First-principles data

B3LYP-D4/C-PCM with no outer waters run on monoanion [Ge(C3H2O4)(OH)3(H2O)]⁻ in water solution, distorted octahedral, singlet, ligand bound by 2 carboxyl O; ligand, in any protonation state: malonate finished: shortest bond length from Ge to the ligand's carboxyl O = 1.937 Å, longest bond length from Ge to the ligand's carboxyl O = 1.945 Å, bond length from Ge to hydroxide = 1.834 Å, bond length from Ge to water = 2.273 Å